Computed values

Task: estimate the transition-state theory on HSE06-D3(BJ)//r²SCAN+rVV10 result for the reaction N-H* + SiH3(NSi2H6) → N-SiH3* + disilazane (first ligand exchange) on β-Si3N4(0001) bearing 6.0 NH2 groups and 6.0 NH groups per nm² (cell cross-section 1.50 nm² parallel to the surface) (remark: r2SCAN+rVV10 missed its lab check on barriers; a higher saddle may lie on the way; a lower path may exist).
Answer: log10 k (s⁻¹) for barrier crossing from the adsorbed state, 300 °C 3.9 and log10 k (s⁻¹) for barrier crossing from the adsorbed state, 400 °C 5.0

Q: What does B2GP-PLYP-D3(BJ)//ωB97X-D3(BJ) give for the gas-phase dissociative ionization e⁻ + TiCp(OH)3 → Ti(OH)3 + Cp⁺ + 2 e⁻ (remark: not checked against measurements)?
A: The thermochemical onset at 0 K is 11.30 eV.

Q: What does LDA give for a rutile cell of 8 TiO2 formula units in which 1 Zn and 1 W occupy Ti sites (lowest-energy arrangement identified, zero stress, space group Cm (No. 8), axes of the ideal rutile cell with a ≤ b) (remark: not checked against measurements; functionals give different space groups)?
A: The a-axis lattice constant is 4.580 Å, the b is 4.580 Å, the c lattice parameter is 2.943 Å, the volume per formula unit is 30.86 Å3 and the max(abs(α − 90°), abs(β − 90°), abs(γ − 90°)) is 0.7 °.

Q: What does B2GP-PLYP-D3(BJ)//ωB97X-D3(BJ) give for the gas-phase dissociative electron attachment e⁻ + WCl5(SMe2) → WCl4(SMe2) + Cl⁻ (remark: not checked against measurements)?
A: The thermochemical onset at 0 K is -0.75 eV.